{"formula": "RuIn2", "sg": "P4/mmm", "case": "neutral Ru vacancy, 24-atom cell", "xc": "DFT-PBEsol", "density of states within about 0.4 eV of the Fermi level [states/eV per atom]": 0.493}
{"formula": "Al4Mo3Ti5N4", "sg": "P3m1, trigonal", "xc": "DFT-r2SCAN", "density of states within about 0.4 eV of the Fermi level [states/eV per atom]": 0.515}
{"formula": "YTa2Ni9", "sg": "R-3m", "xc": "optB86b-vdW", "density of states within about 0.4 eV of the Fermi level [states/eV per atom]": 1.044}
{"formula": "Pt3Mg", "sg": "I4/mmm, tetragonal", "case": "neutral Pt_{Mg} defect, 32-site supercell", "xc": "DFT (LDA)", "density of states within about 0.4 eV of the Fermi level [states/eV per atom]": 0.792}
{"formula": "GaPd6Zr", "sg": "P4/mmm, tetragonal", "xc": "DFT-PBEsol", "density of states within about 0.4 eV of the Fermi level [states/eV per atom]": 0.454}
{"formula": "Ni3Sn", "sg": "P63/mmc", "case": "Li substituting for Sn, 1 in 6", "xc": "DFT (LDA)", "density of states within about 0.4 eV of the Fermi level [states/eV per atom]": 1.108}
{"formula": "Ti2MoBi", "sg": "P4/mmm", "case": "Ta substituting for Ti, 1 in 16", "xc": "optB88-vdW", "density of states within about 0.4 eV of the Fermi level [states/eV per atom]": 0.771}
{"formula": "SnIn7La4Ca2Sr2", "sg": "R-3m, rhombohedral", "case": "two solute atoms far from each other", "xc": "DFT-HSE06", "density of states within about 0.4 eV of the Fermi level [states/eV per atom]": 0.509}
{"formula": "FeNb2S6", "case": "sheet", "xc": "DFT-r2SCAN", "density of states within about 0.4 eV of the Fermi level [states/eV per atom]": 0.199, "spin polarisation near the Fermi level [%]": -19.09, "largest spin moment on one atom [μB]": 2.528}
{"formula": "Ti4La2SrBaO12", "sg": "I4/mmm, tetragonal", "xc": "DFT-r2SCAN", "density of states within about 0.4 eV of the Fermi level [states/eV per atom]": 0.277, "energy of mixing from BaLaTi2O6 and SrLaTi2O6 in the P4/mmm structure [meV/atom]": 1.823}
{"formula": "IrCaO4", "sg": "C2/c, monoclinic", "xc": "DFT-PBEsol", "density of states within about 0.4 eV of the Fermi level [states/eV per atom]": 0.577, "spin polarisation near the Fermi level [%]": 40.07, "largest spin moment on one atom [μB]": 0.447}
{"formula": "CaIrO3 (calcium iridate)", "sg": "Cmcm, orthorhombic", "case": "Al_{Ir} defect, 1/6 substitution", "xc": "r2SCAN+SOC", "density of states within about 0.4 eV of the Fermi level [states/eV per atom]": 0.409}
{"formula": "Al2PAs", "sg": "R-3m", "case": "Sb substituting for As, 12.5% Sb", "xc": "MS-PBEl", "density of states within about 0.4 eV of the Fermi level [states/eV per atom]": 0.293}
{"formula": "SnTe3", "sg": "P4/mmm, tetragonal", "case": "In_{Sn} defect, 1/8 substitution", "xc": "WC", "density of states within about 0.4 eV of the Fermi level [states/eV per atom]": 0.501}
{"formula": "BiSb2Te4", "sg": "R-3m, rhombohedral", "case": "neutral V_{Bi} defect, 28-site supercell", "xc": "MS1", "density of states within about 0.4 eV of the Fermi level [states/eV per atom]": 0.231}
{"formula": "TiWSiGe3", "sg": "C2, monoclinic", "case": "neutral V_{Ge} defect (next to 7 Ge, 2 Si, 2 Ti and 3 W), 36-site supercell", "xc": "DFT-r2SCAN", "density of states within about 0.4 eV of the Fermi level [states/eV per atom]": 0.361}
{"formula": "D022 niobium trialuminide", "case": "neutral Nb_{Al} defect (site 2 of 2), 36-site supercell", "xc": "DFT-PBEsol", "density of states within about 0.4 eV of the Fermi level [states/eV per atom]": 0.300}
{"formula": "Mn3Ta2Ge", "sg": "R-3m, rhombohedral", "xc": "DFT-r2SCAN", "density of states within about 0.4 eV of the Fermi level [states/eV per atom]": 0.713, "spin polarisation near the Fermi level [%]": 5.74, "largest spin moment on one atom [μB]": 2.058}
{"formula": "Cu4PtSr", "sg": "P-6m2, hexagonal", "case": "Na_{Sr} defect, 1/6 substitution", "xc": "DFT-r2SCAN", "density of states within about 0.4 eV of the Fermi level [states/eV per atom]": 0.263}
{"formula": "Al5NiSc3", "sg": "P31m, trigonal", "xc": "DFT-r2SCAN", "density of states within about 0.4 eV of the Fermi level [states/eV per atom]": 0.340}
{"formula": "PbSnPd6Mg4", "sg": "C2/m, monoclinic", "xc": "SG4", "density of states within about 0.4 eV of the Fermi level [states/eV per atom]": 0.371, "energy of mixing from Mg2Pd3Sn and Mg2Pd3Pb in the P-3m1 structure [meV/atom]": -0.434}
{"formula": "GaPd2Mn", "sg": "I4/mmm, tetragonal", "case": "neutral Mn_{Pd} defect, 32-site supercell", "xc": "DFT-PBEsol", "density of states within about 0.4 eV of the Fermi level [states/eV per atom]": 0.445, "spin polarisation near the Fermi level [%]": -23.87, "net spin moment of the cell [μB]": 34.33, "largest spin moment on one atom [μB]": 3.752}
{"formula": "VZr2Se6", "sg": "R-3, rhombohedral", "xc": "MS-B86bl", "density of states within about 0.4 eV of the Fermi level [states/eV per atom]": 0.458, "spin polarisation near the Fermi level [%]": 71.96, "largest spin moment on one atom [μB]": 1.500}
{"formula": "Zn10Cu2Mg", "sg": "P-1, triclinic", "case": "Co_{Cu} defect (site 2 of 2), 1/4 substitution", "xc": "r2SCAN+rVV10", "density of states within about 0.4 eV of the Fermi level [states/eV per atom]": 0.294}
{"formula": "Ru2Sr2As2N", "sg": "C2/m, monoclinic", "case": "Sb_{As} defect, 1/8 substitution", "xc": "DFT-PBEsol", "density of states within about 0.4 eV of the Fermi level [states/eV per atom]": 0.495}
{"formula": "InMn8", "sg": "I4/mmm, tetragonal", "xc": "DFT-PBEsol", "density of states within about 0.4 eV of the Fermi level [states/eV per atom]": 1.281}
{"formula": "CdCaO2", "sg": "P4/mmm, tetragonal", "xc": "DFT-HSE06", "density of states within about 0.4 eV of the Fermi level [states/eV per atom]": 0.034}
{"formula": "Zn3Pt", "sg": "Pm-3m, cubic", "case": "neutral O_{i} defect, 32-site supercell", "xc": "DFT-PBEsol", "remark": "doubtful", "density of states within about 0.4 eV of the Fermi level [states/eV per atom]": 0.251}
{"formula": "CuPt7", "sg": "Fm-3m, cubic", "xc": "DFT-r2SCAN", "density of states within about 0.4 eV of the Fermi level [states/eV per atom]": 1.112}
{"formula": "SrIrZn2", "sg": "R3m", "case": "Ba substituting for Sr, 1 in 8", "xc": "vdW-DF-C09", "remark": "doubtful", "density of states within about 0.4 eV of the Fermi level [states/eV per atom]": 0.446}
{"formula": "Hf3Ge2", "sg": "P4/mbm", "case": "Au substituting for Ge, 1 in 12", "xc": "optB86b-vdW", "density of states within about 0.4 eV of the Fermi level [states/eV per atom]": 0.707}
{"formula": "Ca5InGa2", "sg": "I4/mcm", "case": "Zn substituting for Ga, 12.5% Zn", "xc": "DFT-r2SCAN", "density of states within about 0.4 eV of the Fermi level [states/eV per atom]": 0.737}